First-principles data

- non-crystalline HfO2 carrying 6.7 fluorine atoms per nm² of surface, surface Hf atom (bonded to 3 O and 3 F, and to O of the adsorbate; 2.7 Å below the adsorbate-free surface's top heavy atom) beside intact adsorbed Mo(CO)6, at a coverage of 0.84/nm²: PBEsol ΔSCF on r2SCAN+rVV10 geometries (remark: its lab check passed, but had no case like this; one small patch, and a learned potential made the glass; the surface is metastable, as it has a lower form; less sure for a transition metal in a compound) core-level Hf 4f7/2 binding-energy shift (relative to the substrate's own line) 0.76 eV
- Mo in No. 229, random distribution of Ag on the Mo sublattice, concentration of 6.0 per 100 host sites: LDA on PBEsol geometries density of states at the Fermi level 0.63 states/(eV atom)
- amorphous indium zinc oxide with an atomic In:Zn ratio of 1:2, O atom (neighbours Zn at 1.94 Å (which has 4 O), Zn at 1.97 Å (4 O), Zn at 2.00 Å (4 O), In at 2.19 Å (4 O); 3.15 Å from the defect) at an O vacancy (charge 0; the missing O was bonded to 1 In and 3 Zn; nearest metals Zn at 1.6 Å, In at 1.6 Å, Zn at 2.2 Å, Zn at 2.8 Å and In at 3.3 Å): HSE06 on r2SCAN geometries (remark: such values missed their lab check; a learned potential made the glass; it may ionize in a larger cell) quadrupole coupling C_Q of ¹⁷O -2.84 MHz, field-gradient asymmetry η 0.56
- a shorted capacitor of polar (Pca21) HfO2 (001) between N-ended HfN(111) electrodes, 8 cation planes thick, rock-salt HfN strained to fit the film, abrupt single-domain model, polarization counted from cubic fluorite, at the interface that the polarization points away from: r2SCAN+rVV10 (remark: not checked against measurements; the electrode is strained by up to 5.8%; an electrode reconstructed; the film reconstructed here) areal density of contacts from the film's O to the electrode's Hf 7.6 per nm², shortest length of contacts from the film's O to the electrode's Hf 1.98 Å, mean length of contacts from the film's O to the electrode's Hf 2.09 Å, areal density of contacts from the film's Hf to the electrode's N 2.5 per nm², shortest length of contacts from the film's Hf to the electrode's N 2.07 Å, mean length of contacts from the film's Hf to the electrode's N 2.50 Å